Simulation summary

Q: What does CCSD(T) with measured sublimation enthalpies and rev-vdW-DF2's formation energy of the solid give for the reaction Ti(N(CH3)2)4(g) + Al(CH3)3(g) → TiAl(s) + 4 HCN(g) + 1/2 H2(g) + 7 CH4(g)?
A: The ΔH_298K for the reaction is 2.39 eV.

Q: What does CCSD(T) with measured sublimation enthalpies give for the overall reaction RuCl4 (g) + 2H2 (g) → Ru (s) + 4HCl (g)?
A: The ΔH_298K for the reaction is -2.94 eV.

Q: What does CCSD(T) with measured sublimation enthalpies give for the reaction Ir(EtCp)(cod)(g) + 39/2 H2(g) → Ir(s) + 15 CH4(g) (cod: 1,5-cyclooctadiene)?
A: The ΔH_298K for the reaction is -13.17 eV.

Task: estimate the ωB97M(2) with measured sublimation enthalpies and rev-vdW-DF2's formation energy of the solid result for the reaction Mo((CH3)3CN)2(N(CH3)2)2(g) + 2 SiH4(g) → MoSi2(s) + (CH3)3CNH2(g) + CH3C(CH2)CH3(g) + 2 CH3NCH2(g) + 3 H2(g) + NH3(g) (remark: the same calculation in ωB97M-V missed its lab check).
Answer: ΔH_298K for the reaction -0.87 eV

Q: What does ωB97M-V with measured sublimation enthalpies give for the reaction Rh(hfac)(CO)2(g) + 3 (CH3)2NNH2(g) → Rh(s) + 3 CH3NCH2(g) + 3 HCN(g) + 4 CO(g) + 1/2 H2(g) + 6 HF(g) (hfac: hexafluoroacetylacetonate) (remark: this method missed its lab check)?
A: The ΔH_298K for the reaction is 2.45 eV.

Q: What does ωB97M-V with measured sublimation enthalpies give for the reaction Mo(N(CH3)2)4(g) + 2 chd(g) → Mo(s) + 2 cyclo[CH2CH2CH2CH2CHCH](g) + 4 CH3NCH2(g) (chd: 1,3-cyclohexadiene) (remark: this method missed its lab check)?
A: The ΔH_298K for the reaction is -0.60 eV.

Task: estimate the ωB97M(2) with measured sublimation enthalpies and rev-vdW-DF2's formation energy of the solid result for the reaction 1/2 [RhCl(CO)2]2(g) + 3/2 [Al(CH3)2Cl]2(g) + 2 H2(g) → RhAl(s) + 2 Al(CH3)Cl2(g) + 2 CO(g) + 4 CH4(g) (remark: the same calculation in ωB97M-V missed its lab check).
Answer: ΔH_298K for the reaction -2.24 eV

Q: What does ωB97M(2) with measured sublimation enthalpies and rev-vdW-DF2's formation energy of the solid give for the reaction Ni(CH2CHCH2)2(g) + 6 SiH2Cl2(g) → NiSi2(s) + 4 SiHCl3(g) + 2 CH3CHCH2(g) + 3 H2(g) (remark: the same calculation in ωB97M-V missed its lab check)?
A: The ΔH_298K for the reaction is -2.08 eV.

Q: What does ωB97M-V with measured sublimation enthalpies and rev-vdW-DF2's formation energy of the solid give for the reaction Co(acac)2(g) + 2 SiH3CH3(g) → CoSi2(s) + 2 C2H4(g) + 2 C2H2(g) + 4 CO(g) + 7 H2(g) (acac: acetylacetonate) (remark: this method missed its lab check)?
A: The ΔH_298K for the reaction is 9.02 eV.

Q: What does ωB97M(2) with measured sublimation enthalpies and rev-vdW-DF2's formation energy of the solid give for the reaction 2 [Al(N(CH3)2)3]2(g) + TiCl4(g) → TiAl2(s) + 2 Al(N(CH3)2)Cl2(g) + 10 CH3NCH2(g) + 5 H2(g) (remark: the same calculation in ωB97M-V missed its lab check)?
A: The ΔH_298K for the reaction is 16.39 eV.

Task: estimate the CCSD(T) with measured sublimation enthalpies and rev-vdW-DF2's formation energy of the solid result for the reaction 2 RuCp2(g) + 3 SiH4(g) → Ru2Si3(s) + 10 C2H2(g) + 6 H2(g).
Answer: ΔH_298K for the reaction 15.32 eV

Task: estimate the ωB97M-V with measured sublimation enthalpies and rev-vdW-DF2's formation energy of the solid result for the reaction Ti(CH3)Cl3(g) + 5/2 [AlI3]2(g) + 13/2 H2(g) → Al3Ti(s) + AlCl3(g) + Al(CH3)I2(g) + 13 HI(g) (remark: this method missed its lab check).
Answer: ΔH_298K for the reaction 12.57 eV